AgCu2Bi (Pmmn) / HSE06 / E_form: 0.1 eV per atom
CsKF2 (R-3m) / SCAN+rVV10 / E_form: -2.9 eV per atom
ScTiAg2 (Pmma) / PBEsol / E_form: -0.1 eV per atom
RuCuIn (P4/nmm) / MS-B86bl / E_form: 0.1 eV per atom
InScB2Sb4 (I-42m) / PBEsol / E_form: 0.2 eV per atom
beta-Ca3N2 / LDA (remark: doubtful: it includes the strain energy of another functional's geometry) / E_form: -1.1 eV per atom; vs experiment: Ca3N2 (Ia-3): formation enthalpy = -108.2 kcal/mol, or -0.9384 eV/atom (298 K)
CdLaZnIn2 (I-4m2) / PET-MAD-S 1.6 (machine-learned potential) / E_form: -0.4 eV per atom
ZrPt2S2Se4 (P3m1) / rVV10 / E_form: -0.7 eV per atom
antiperovskite Ba3SnO / MACE-MPA-0 (machine-learned potential) / E_form: -1.4 eV per atom
Li2ZnSnS2Se2 (C2) / r2SCAN / E_form: -1.0 eV per atom
KSbF6 (R-3) / SevenNet-0 (machine-learned potential) / E_form: -2.5 eV per atom
Sn3GeS4 (Pm) / rVV10 / E_form: -0.6 eV per atom
Zr2ZnN (R-3m) / PET-MAD-S 1.6 (machine-learned potential) / E_form: -1.1 eV per atom
Ba2Ca2GaSn (P-1) / HSE06 / E_form: -0.4 eV per atom
LiGaS2 (I-42d) / rSCAN / E_form: -1.2 eV per atom
InAlPSb (P222_1) / HSE06 / E_form: -0.3 eV per atom
AsSb3Se4Te2 (Pm) / vdW-DF3-opt1 / E_form: -0.1 eV per atom
AgSi (Immm) / PBEsol / E_form: 0.2 eV per atom
Sr4As2O (I4mm) / HSE06 (remark: doubtful: it includes the strain energy of another functional's geometry) / E_form: -1.7 eV per atom
VMoO2 (R-3m) / HSE06 / E_form: -1.4 eV per atom
RbAg3TeSe (P3m1) / MACE-MPA-0 (machine-learned potential) / E_form: -0.4 eV per atom
Hf2CrN (Immm) / PBEsol / E_form: -0.8 eV per atom
Ca2PtAu (P4/mmm) / PBEsol / E_form: -0.8 eV per atom
Ba2PtO4 (Cmmm) / PBEsol (remark: doubtful: two programs disagree under PBEsol) / E_form: -1.8 eV per atom
In2Ga3P2Bi3 (R3m) / WC (remark: doubtful: it includes the strain energy of another functional's geometry) / E_form: 0.0 eV per atom
CuGaAl (P4/nmm) / PBEsol / E_form: -0.1 eV per atom
Cd2OTe (Pnma) / PBEsol / E_form: -0.6 eV per atom
CsRbLi2Zn2S4 (C2) / LDA / E_form: -1.2 eV per atom
Ba2Cu3Ga (Pmm2) / r2SCAN+SOC / E_form: -0.1 eV per atom
BaAu2SiTe3Se (Cm) / HSE06 / E_form: -0.6 eV per atom
AcLuTe3 (Cmcm) / r2SCAN+D3(BJ)-ATM / E_form: -1.8 eV per atom
Ca2N2H (C2/c) / LDA (remark: doubtful: it includes the strain energy of another functional's geometry) / E_form: -0.9 eV per atom